According to DD-PBE0 on HSE06 geometries, a defect pair of Al incorporated on the Zr sublattice and a vacant O site in monoclinic ZrO2 (charge 0, spin 1/2, on the O site with 3 Zr at a mean 2.09 Å, about C1 symmetry, nucleus: Zr with 7 O at 2.07 to 2.29 Å, 3.4 Å from the atom with the most spin) (remark: not checked against measurements) has a ⁹¹Zr nuclear quadrupole coupling constant (NQCC) of -26.7 MHz.